Simulation summary

PBEsol gives NbScSi4 (space group F222) a N(E) within ~0.2 eV of E_F of 0.352 states/eV per atom.

PBEsol gives W replacing Ta in ferroelectric TaLiO3 (1 in every 8 substituted) a ΔE_sub of 3.37 eV.

r2SCAN+D3(BJ) predicts that a sheet of HfZrSe2Te2 (space group P2/m) (1 layer) has a cleavage energy of 0.34 J/m².

HSE06@PBE gives the (110) surface of rock-salt SrS (space group Fm-3m) (16.9 Å film) a conduction band minimum below the vacuum level of 1.66 eV.

PBEsol predicts that the θ-CuAl2 (100) surface (12.1 Å thin film) (remark: doubtful: it includes the strain energy of another functional's geometry) has a specific surface energy of 1.52 J/m².

PBE0@PBE gives the HfSiO4 (010) surface (space group Cmmm) (13.0 Å thin film) a calculated minimum direct energy gap of 4.145 eV.

PET-MAD-S 1.6 (machine-learned potential) predicts that the 4H-Ge (0001) surface (hydrogen-terminated film, 20.0 Å thick) has an excess energy per unit surface area vs. the bulk and free H2 molecules of 0.344 J/m².

r2SCAN predicts that Hg3Cd2SeTe4 (space group Cm) has a density ρ of 6.888 g/cm^3, a mean distance to the closest neighbouring atom of 2.777 Å, a length of lattice vector a of 23.85 Å, a unit-cell parameter b of 4.595 Å, a unit-cell edge length c of 6.472 Å and a cell angle beta (conventional cell) of 105.7 deg.

revPBE gives the zinc-blende InP (110) surface (space group F-43m) (12.6 Å thin film) (remark: doubtful: it includes the strain energy of another functional's geometry) a specific surface energy of 0.50 J/m². Experimentally, it has a surface energy of 0.86 J/m² (single crystal, (110) face, indentation bend fracture).

r2SCAN gives the Nb (001) surface (space group Im-3m) (16.5 Å thin film) (remark: doubtful: it includes the strain energy of another functional's geometry) a specific surface energy of 2.43 J/m². In the lab, Nb (Im-3m) shows a mean surface energy of 2.1 J/m² (high temperature, printed temperature unit doubtful).

PBEsol gives a neutral Ga-on-Al antisite (site 8 of 8) in GaAl11 (space group Amm2) (36-atom cell, Ga-rich) (remark: doubtful) a defect formation enthalpy ΔH_f of 0.06 eV.

PBE predicts that the Sr2NF (11-20) surface (space group R-3m) (7.6 Å thin film) has a specific surface energy of 0.84 J/m².